Simulation summary

At the vdW-DF-cx level, Zn₅ScLu₅Si (Cmm2) (remark: doubtful: it includes the strain energy of another functional's geometry) shows a mixing energy relative to Sc₆Zn₅Si and Lu₆Zn₅Si in the Cmmm structure of 2.763 meV per atom.